[HSE06 ΔSCF on r2SCAN+rVV10 geometries] α-cristobalite SiO2(101) surface with 4.9 single silanol groups per nm², surface O atom (bonded to Si, and to Si of the adsorbate; 0.1 Å above the adsorbate-free surface's top heavy atom) beside the adsorbed product of the step O-SiMe2(NMe2)* + H → O-SiMe2* + HNMe2 (earlier: SiMe2(NMe2)2 binds at O-H and loses NMe2 as HNMe2), 0.61 nm⁻² coverage (remark: its lab check passed, but had no case like this; the product may have lower forms): O 1s binding energy (referenced to the vacuum level of the adsorbate-free surface, calibrated to one measured line) = 537.66 eV, XPS chemical shift of O 1s from the substrate component = -0.30 eV
[HSE06 on r2SCAN geometries] amorphous indium-zinc oxide (1:1 In:Zn), O atom (neighbours Zn at 2.00 Å (which has 4 O), Zn at 2.02 Å (4 O), Zn at 2.09 Å (4 O), In at 2.20 Å (6 O); 3.44 Å from the defect) at an O vacancy (charge 0; the missing O was bonded to 1 In and 3 Zn; nearest metals In at 1.7 Å, Zn at 1.7 Å, Zn at 1.7 Å, Zn at 2.6 Å and Zn at 3.3 Å) (remark: such values missed their lab check; a learned potential made the glass): ¹⁷O quadrupole coupling C_Q (eQV_zz/h) = 2.89 MHz, quadrupole asymmetry parameter η = 0.69
[optB88-vdW//rev-vdW-DF2] CCHC(C)CHCCHC/Ru(10-11) adsorption system (remark: the same calculation in rev-vdW-DF2 missed its lab check): reaction energy of formation from gaseous CH4 and gaseous H2 = 7.25 eV
[harmonic transition-state theory on r2SCAN+rVV10//rev-vdW-DF2] the reaction CH3C(CH)CH2* → CH3C(CH)CH* + H* on Al/Ir-terminated IrAl(110) (remark: the same calculation in rev-vdW-DF2 missed its lab check on barriers): log10(k_f/s⁻¹) at 200 °C = 11.1, log10(k_f/s⁻¹) at 300 °C = 11.6, log10(k_f/s⁻¹) at 400 °C = 11.9, log10 k_b (s⁻¹ per site, unit coverages) at 300 °C = 6.5
[r2SCAN+rVV10//rev-vdW-DF2] surface reaction Si2H6* → SiH3SiH2* + H* on the Ni-terminated δ-Ni2Si(100) surface (axes b < a < c) (remark: the same calculation in rev-vdW-DF2 missed its lab check; it probably has a faster way to split): activation energy from the adsorbed reactant = 0.01 eV, transition-state energy referenced to the vapour-phase reactant = -3.44 eV
[HSE06 on r2SCAN geometries] amorphous In-Ga-Zn oxide (In:Ga:Zn = 2:1:1), O atom (bonded to 1 In, 1 Ga and 1 Zn at 1.83 to 2.09 Å), defect-free, quenched sample 1 (remark: such values missed their lab check; a learned potential made the glass): ¹⁷O quadrupole coupling C_Q (eQV_zz/h) = 5.44 MHz
[LAK on r2SCAN geometries] amorphous gallium-zinc oxide (1:2 Ga:Zn), O atom (bonded to 1 Ga and 3 Zn; 3.63 Å from the defect) at an O vacancy holding one H (charge -1; as H on metal; the missing O was bonded to 4 Zn; nearest metals Zn at 1.6 Å, Zn at 1.8 Å, Zn at 1.9 Å, Zn at 2.1 Å and Zn at 2.9 Å) (remark: such values missed their lab check; a learned potential made the glass; it may ionize in a larger cell; metals trap two of the electrons, and in HSE06 such forms are almost never as stable as charge +1): ¹⁷O quadrupole coupling C_Q (eQV_zz/h) = 1.74 MHz
[r2SCAN+rVV10] Au_6 cluster adsorbed on Rh(111), best structure from the search, no reaction with the substrate (remark: this method missed its lab check; a larger cell may hold a lower, longer shape; the slab's magnetism may be an artefact): −E_form per atom of the adsorbed cluster, relative to isolated adatoms (positive = stable) = 0.31 eV, energy to remove one atom from the cluster as an isolated adatom = 0.54 eV, ΔE per atom relative to bulk metal = 0.04 eV, binding energy per atom relative to free atoms (positive = bound) = 3.78 eV, splitting energy into 4-atom + 2-atom adsorbed clusters = 0.84 eV, splitting energy into 3-atom + 3-atom adsorbed clusters = 0.79 eV